First-principles data

formula; space group; case; method; remark; net moment [μB/atom]
Ba2LuRuO6; Fm-3m; -; DFT-PBEsol; -; 0.29
InFe6Si; R-3m, No. 166; fixed Fe6AlSi cell; DFT (LDA); -; 1.36
CuMnO2; P-1; +1% uniaxial strain along [100]; DFT-r2SCAN; -; 0.00
C10H8Cl2CuI2N2; P-1; +1.5% uniaxial strain along [100]; DFT-r2SCAN; -; 0.04
CuCo5; P2/m, No. 10; under biaxial strain of +3% in the (010) plane; DFT-PBEsol; -; 1.37
hexagonal gadolinia; P-3m1, No. 164; under biaxial strain of +0.8% in the (11-20) plane; DFT-PBEsol; -; 2.80
HfTi2CrN4; R3m, No. 160; P = 8 GPa; DFT-r2SCAN; -; 0.29
MnScCl5; C2/c, No. 15; -; DFT-r2SCAN; -; 0.71
Pd2Co3; P4/mmm, No. 123; fixed Co3Ni2 cell; DFT-HSE06; -; 1.31
Fe7Ge; I4/mmm, No. 139; -; DFT-r2SCAN; -; 2.32
Ir4Fe; C2/m, No. 12; under biaxial strain of -1% in the (001) plane; DFT-PBEsol; -; 0.00
PbCu2Dy; Fm-3m, No. 225; -; DFT-PBEsol; -; 1.16
FeRh4AuGa2; P4/mmm; +1.5% biaxial strain in the (001) plane; DFT-HSE06; -; 0.68
Cd5FeY; P4/mmm, No. 123; under biaxial strain of -0.8% in the (110) plane; DFT-HSE06; not the ground state; 0.00
Ag2USi2; I4/mmm, No. 139; -; DFT-HSE06; -; 0.00
MnAlSn; P4/nmm; -; TASK; -; 1.02
Pd2SmLiP2; P-3m1, No. 164; -; DFT-PBEsol; -; 0.92
FrKMnF5; Pmmm; +5.4% shear strain between [001] and [100]; M05-2X; -; 0.00
NiCdO2; Pmmm, No. 47; -; PBEsol+SOC; -; 0.00
PtPd4Co2Mn; Fmm2, No. 42; -; DFT-r2SCAN; -; 1.24
MoK3S4; I-43m, No. 217; -; DFT-PBEsol; -; 0.09
FeK2FCl4; P4/mmm, No. 123; -; rSCAN; not the ground state; 0.62
GdAlH6; R-3m; on the lattice of PrAlH6; TASK; -; 0.88
TiMo2HfO8; P2/m, No. 10; -; DFT-r2SCAN; -; 0.33